Simulation summary

Compound & Symmetry & Case & Method & Remark & Result \\
\hline
monoclinic Ti2WSi2Ge4 & C2 & - & r2SCAN & - & volume per atom 15 Å^3/atom \\
orthorhombic Pb3HfTi2O9 & Cmmm & at 2 gigapascals & BLYP & - & theoretical lowest direct bandgap 2.260 eV \\
wurtzite zinc sulphide & - & (0001) in-plane biaxial strain of -2.4%, no out-of-plane cell relaxation & PBE & - & strain energy per atom 14.06 meV/atom; mean biaxial stress (tension positive) -4.480 GPa \\
trigonal Mo2Se3Te & P3m1 & - & PBE+D2 & - & harmonic mean of the directional hole effective masses 1.104 m_0 \\
tetragonal CoNiZnSn & P4mm & -1.2% (001) biaxial strain & PBE & - & volume per atom 14 Å^3/atom \\
orthorhombic KAlRu2O6 & Imm2 & -1% (001) biaxial strain & r2SCAN & - & volume per atom 11 Å^3/atom \\
rhombohedral PbGeAs2 & R3m & - & revPBE+D3(BJ) & - & volume per atom 29 Å^3/atom \\
Sb4Ga3BN8 & Pm & - & PBE & - & theoretical density 5.503 g/cc; avg. NN distance rNN 1.901 Å; lattice parameter a 5.498 Å; b 3.196 Å; cell parameter along the c axis 14.18 Å; interaxial angle β in the conventional cell 97.26 deg \\
tetragonal SnO2 (stannic oxide) & P4_2/nmc & - & rigid-ion Morse (force field) & doubtful: the cell is unstable against strain in DFT & stiffness matrix element C11 322.9 GPa; stiffness matrix element C12 210.7 GPa; stiffness matrix element C13 23.69 GPa; stiffness matrix element C33 170.6 GPa; stiffness matrix element C44 -14.41 GPa \\
tetragonal V2MnCo & P4/mmm & - & vdW-DF-cx & - & volume per atom 12 Å^3/atom \\
hexagonal ZrSiC2 & P6_3mc & - & HSE06@PBE & - & theoretical lowest direct bandgap 1.708 eV \\
cubic NiPd & Pm-3m & - & PBE & - & theoretical bandgap 0.0 eV \\